{"formula": "Mg6S3Se2Te", "sg": "No. 8", "xc": "PBEsol", "calculated min. direct gap [eV]": 1.959}